Computed values

* β-LiAl (space group Fd-3m): DFT-PBEsol bulk modulus 50 GPa
* titanium dioxide (space group No. 62): DFT-PBEsol bulk modulus 65 GPa; vs lab value: TiO2 (tetragonal): bulk modulus = 210.6 GPa (single crystal, 293 K, Reuss value from single-crystal elastic constants)
* CoMoSi4 (space group No. 123): MACE-MPA-0 (machine-learned potential) bulk modulus 237 GPa
* NbMo2 (space group No. 164): PET-MAD-S 1.6 (machine-learned potential) bulk modulus 164 GPa
* ScAlN2 (space group C2/m): PET-OMAD-S (machine-learned potential) bulk modulus 180 GPa
* BaCd (space group No. 221): DFT-PBEsol bulk modulus 24 GPa
* Zr2RuC (space group No. 194): MACE-MPA-0 (machine-learned potential) bulk modulus 148 GPa
* Li2ZnGe (space group No. 216): DFT-PBEsol bulk modulus 55 GPa
* rock salt sodium chloride: DFT-PBEsol bulk modulus 27 GPa; vs lab value: bulk modulus = 24 GPa (rock salt)
* B2 IrAl (space group Pm-3m): DFT-PBE bulk modulus 232 GPa
* ordered In0.5Al0.5N (space group No. 160): DFT-PBEsol bulk modulus 162 GPa
* Nb2HfC (space group No. 194): PET-MAD-S 1.6 (machine-learned potential) bulk modulus 158 GPa